Calculated properties

K2PtF6 (P-3m1), evaluated at temperature T = 300 K by r2SCAN -> median mean free path Λ of thermal energy carriers 5.9 nm, median velocity of the phonons responsible for heat conduction 1.7 km/s, median lifetime of the phonons responsible for heat conduction 3.3 ps
CuAu-type NiPt, evaluated at temperature T = 600 K by r2SCAN -> median mean free path Λ of thermal energy carriers 5.9 nm, median velocity of the phonons responsible for heat conduction 2.1 km/s, median lifetime of the phonons responsible for heat conduction 2.7 ps